Simulation summary

BaPdPtSn2(001) surface in No. 129, a half layer of Ba termination above Pt by r2SCAN -> E_vac − EF 1.95 eV